Computed values

gas-phase dissociative ionization e⁻ + SnMeCl3 → SnMeCl2 + Cl⁺ + 2 e⁻; B2GP-PLYP-D3(BJ)//ωB97X-D3(BJ) (remark: not checked against measurements); thermodynamic threshold energy at 0 K: 16.62 eV
SiCl$_2$I$_2$* → SiClI$_2$* + Cl* on the Si-terminated Mo$_3$Si(110) surface; harmonic transition-state theory on optB88-vdW//rev-vdW-DF2 (remark: the same calculation in rev-vdW-DF2 missed its lab check on barriers; the barrier may be too low, as DFT didn't follow the whole path); 200 °C forward rate constant, log10(k/s⁻¹): 8.5; 300 °C forward rate constant, log10(k/s⁻¹): 9.2; 400 °C forward rate constant, log10(k/s⁻¹): 9.7; lg(k$_{rev}$/s⁻¹) at 300 °C, site-normalised, unit coverages: 5.6; log10 of the fraction of gas-phase collisions with the surface that lead to reaction at 300 °C: 0.0
wurtzite AlN with Zn on 8.33% of the cation sites and Ti on 8.33% of the cation sites, stress-free, one quasi-random Al40Zn4Ti4N48 cell; HSE (remark: the same calculation in r2SCAN+rVV10 missed its lab check); thickness coupling coefficient kt²: 8.5 %
amorphous In-Zn-O with In:Zn = 1:3, Zn atom (with a share of the trapped electrons; neighbours O at 2.00, 2.03 and 2.10 Å; nearest metal Zn at 2.52 Å; 2.41 Å from the defect) at interstitial H (charge -1; as a hydroxyl; nearest metals Zn at 2.2 Å, Zn at 2.4 Å, Zn at 2.4 Å, Zn at 2.4 Å and Zn at 2.4 Å); LAK ΔSCF on r2SCAN geometries (remark: not checked against measurements; a learned potential made the glass; it may ionize in a larger cell; metals trap two of the electrons, and in HSE06 such forms are almost never as stable as charge +1; without the cell's charged background, about 0.2 eV higher per unit of positive charge); zinc 2p core-level binding energy minus its mean value in the film without defects: -0.22 eV